| crystal | case | method | remark | result |
|---|---|---|---|---|
| reaction AlH(CH3)2* → AlH(CH3)* + CH3* on Al/Sc-terminated Al3Sc(111) precovered with 2.5 (MeCp) per nm² | 2.03 nm² cell | optB88-vdW//rev-vdW-DF2 | the same calculation in rev-vdW-DF2 missed its lab check on clean surfaces' barriers; the surface itself rearranges; the layer rearranges into a higher form than its reference, and a lower one may exist; may include a further rebuilding of the surface | activation barrier relative to the adsorbed reactant 0.55 eV |
| reaction ScBr* → Sc* + Br* on Sc/Si-terminated ScSi(010) (axes c < a < b) | - | r2SCAN+rVV10//rev-vdW-DF2 | the same calculation in rev-vdW-DF2 missed its lab check | activation barrier relative to the adsorbed reactant 0.69 eV |
| reaction Al(CH3)2Cl* → Al(CH3)Cl* + CH3* on the Al/Rh termination of RhAl(110) precovered by CH3 at 7.9 per nm² | 1.01 nm² cell | optB88-vdW//rev-vdW-DF2 | the same calculation in rev-vdW-DF2 missed its lab check on clean surfaces' barriers | activation barrier relative to the adsorbed reactant 2.80 eV; transition-state energy referenced to the vapor-phase reactant 2.09 eV |
| CH3CH2I* → CH2CH2I* + H* on Ru(0001) precovered with 0.6 cymene nm⁻² | 1.59 nm² cell, cymene: p-cymene | RPBE//rev-vdW-DF2 | the saddle is mainly another motion than the bond's breaking; a reactant or product has no intact minimum; further bonds break past the saddle | activation barrier relative to the adsorbed reactant 0.20 eV |
| Co(CO)3(NO)* → Co(CO)3* + NO* on H-precovered (12.8 nm⁻²) Co/Si-terminated CoSi(100) | 1.17 nm² cell | rev-vdW-DF2 | this method missed its lab check on clean surfaces' barriers; the layer rearranges into a higher form than its reference, and a lower one may exist; an adsorbed state may be short-lived; it may split as it lands; only an estimate, as no saddle converged; further bonds break past the saddle | activation barrier relative to the adsorbed reactant 0.81 eV |
| HCHO(ads) → CH2(ads) + O(ads) on HfN(100) with mixed Hf/N termination | - | r2SCAN+rVV10//rev-vdW-DF2 | the same calculation in rev-vdW-DF2 missed its lab check | activation barrier relative to the adsorbed reactant 1.04 eV; transition-state energy referenced to the vapor-phase reactant -1.84 eV |
| the reaction Si2Cl6* → 2 SiCl3* on Si-terminated PtSi(011) (axes b < a < c) precovered with 3.8 PF3 per nm² | 1.58 nm² cell | RPBE//rev-vdW-DF2 | the layer has a lower arrangement that the search missed; the surface itself rearranges; only an estimate, as no saddle converged; the reactant is unbound in this method, so this means little | activation barrier relative to the adsorbed reactant 2.97 eV |
| the reaction cyclo[CCH2CH2CHCHCH2CH2CH]* → cyclo[CCH2CH2CHCHCH2CHCH]* + H* on Rh(100) | - | r2SCAN+rVV10//rev-vdW-DF2 | the same calculation in rev-vdW-DF2 missed its lab check | activation barrier relative to the adsorbed reactant 0.03 eV |
| BF(a) → B(a) + F(a) dissociation step on the Pt(111) facet | - | RPBE//rev-vdW-DF2 | - | activation barrier relative to the adsorbed reactant 3.20 eV |
| the reaction CH3CH2OH* → CH3CH2O* + H* on Ir(111) precovered with 1.9 hfac per nm² | 1.61 nm² cell, hfac: hexafluoroacetylacetonate | optB88-vdW//rev-vdW-DF2 | the same calculation in rev-vdW-DF2 missed its lab check on clean surfaces' barriers | activation barrier relative to the adsorbed reactant 1.05 eV; reverse barrier referenced to the products adsorbed separately 0.51 eV |
| reaction NiCp2* → Ni(Cp)* + (Cp)* on Ni(111) | - | optB88-vdW//rev-vdW-DF2 | the same calculation in rev-vdW-DF2 missed its lab check; the path may rise further; only an estimate, as no saddle converged | activation barrier relative to the adsorbed reactant 0.55 eV; transition-state energy referenced to the vapor-phase reactant -1.09 eV |
| reaction cyclo[CCCCHCH]* → CCHCHCC* on Al-terminated D023-ZrAl3(110) | - | optB88-vdW//rev-vdW-DF2 | the same calculation in rev-vdW-DF2 missed its lab check | activation barrier relative to the adsorbed reactant 0.86 eV |
| SiCl2F2(ads) → SiCl2F(ads) + F(ads) on Ti5Si3(0001) with mixed Si/Ti termination | - | rev-vdW-DF2 | this method missed its lab check; the program warned about an electronic state; the barrier may be too low, as DFT didn't follow the whole path; it probably has a faster way to split | activation barrier relative to the adsorbed reactant 0.17 eV; transition-state energy referenced to the vapor-phase reactant -2.00 eV |
| reaction Hf(CH3O)(MeCp)2(CH3)* → Hf(cyclo[C(CH2)CHCHCHCH])(CH3O)(MeCp)(CH3)* + H* on Si-terminated HfSi(210) (axes b < c < a) | - | rev-vdW-DF2 | this method missed its lab check | activation barrier relative to the adsorbed reactant 1.00 eV; transition-state energy referenced to the vapor-phase reactant -0.90 eV |
| dissociation SiH3Cl* → SiH3* + Cl* on the mixed Ru/Si-terminated RuSi(110) surface (CsCl structure) precovered with 6.2 CO per nm² | 0.97 nm² cell | r2SCAN+rVV10//rev-vdW-DF2 | the same calculation in rev-vdW-DF2 missed its lab check on clean surfaces' barriers; it may split as it lands | activation barrier relative to the adsorbed reactant 0.91 eV |
| surface reaction CCHCHCC_ads → CCHCHC_ads + C_ads at the Al/Ru-terminated (110) surface of RuAl | - | optB88-vdW//rev-vdW-DF2 | the same calculation in rev-vdW-DF2 missed its lab check | activation barrier relative to the adsorbed reactant 1.31 eV |
| scission of Ti(CH3)Cl3* into TiCl3* and CH3* on Si-terminated TiSi2 (111) in the C54 structure, precovered with 3.7 N(CH3)2 per nm² | 1.36 nm² cell | r2SCAN+rVV10//rev-vdW-DF2 | the same calculation in rev-vdW-DF2 missed its lab check on clean surfaces' barriers; the barrier may be far too high, as the path may not begin at the reactant's lowest pose | activation barrier relative to the adsorbed reactant 0.60 eV |
| MoO2Cl2(ads) → MoO2Cl(ads) + Cl(ads) on Si-terminated Mo3Si(110), CH3-precovered at 7.4 nm⁻² | 1.35 nm² cell | optB88-vdW//rev-vdW-DF2 | the same calculation in rev-vdW-DF2 missed its lab check on clean surfaces' barriers; the surface itself rearranges; the layer rearranges into a higher form than its reference, and a lower one may exist; the layer has a lower arrangement that the search missed; the saddle has no imaginary mode on a rigid slab | activation barrier relative to the adsorbed reactant 0.75 eV |
| reaction Ni(cyclo[CCHCHCHCH])(Cp)* → Ni(Cp)* + cyclo[CCHCHCHCH]* on Al-terminated Ni2Al3(10-11) | - | optB88-vdW//rev-vdW-DF2 | the same calculation in rev-vdW-DF2 missed its lab check; the barrier may be too low, as DFT didn't follow the whole path | activation barrier relative to the adsorbed reactant 0.26 eV |
| AlH(CH3)2(ads) → Al(CH3)2(ads) + H(ads) on Al-terminated Al3Ta(110), CH3O-precovered at 8.6 nm⁻² | 1.4 nm² cell | r2SCAN+rVV10//rev-vdW-DF2 | the same calculation in rev-vdW-DF2 missed its lab check on clean surfaces' barriers; the surface itself rearranges; the layer rearranges into a higher form than its reference, and a lower one may exist; an adsorbed state may be short-lived; the layer has a lower arrangement that the search missed; the barrier may be too low, as DFT didn't follow the whole path | activation barrier relative to the adsorbed reactant 0.52 eV |
| adsorbed Si3H8 splitting into adsorbed SiH3SiH2 and adsorbed SiH3 on the Si-terminated (10-12) facet of TaSi2, precovered with 7.9 CH3 nm⁻² | 1.53 nm² cell | optB88-vdW//rev-vdW-DF2 | the same calculation in rev-vdW-DF2 missed its lab check on clean surfaces' barriers; the surface itself rearranges; the layer rearranges into a lower form than its reference; an adsorbed state may be short-lived; it may split as it lands; the layer has a lower arrangement that the search missed; counts from the reactant's rearranged layer; the top may be too high, as its layer is in a higher form than the reactant's; further bonds break past the saddle | activation barrier relative to the adsorbed reactant 1.31 eV |
| loss of one H atom from adsorbed Mo(CH2CHCHCH2)3 to the Mo(110) surface, leaving Mo(CH2CHCHCH2)2(CH2CHCCH2)* and H*, at an oxygen precoverage of 11.4 atoms per nm² | 1.75 nm² cell | rev-vdW-DF2 | this method missed its lab check on clean surfaces' barriers; the layer has a lower arrangement that the search missed; the barrier may be far too high, as the path may not begin at the reactant's lowest pose; the layer rearranges into a higher form than its reference, and a lower one may exist | activation barrier relative to the adsorbed reactant 1.38 eV |
| reaction Al(CH3CH(CH2)CH3)Cl2* → Al(CH3CH(CH2)CH3)Cl* + Cl* on Al/Cu-terminated η2-CuAl(001) (axes b < c < a) | - | r2SCAN+rVV10//rev-vdW-DF2 | the same calculation in rev-vdW-DF2 missed its lab check | activation barrier relative to the adsorbed reactant 0.70 eV; transition-state energy referenced to the vapor-phase reactant -1.70 eV |
| Al(C2H5)Cl* → Al(C2H5)* + Cl* on Al/Cu-terminated θ-CuAl2(101) | - | r2SCAN+rVV10//rev-vdW-DF2 | the same calculation in rev-vdW-DF2 missed its lab check; the surface itself rearranges | activation barrier relative to the adsorbed reactant 0.18 eV |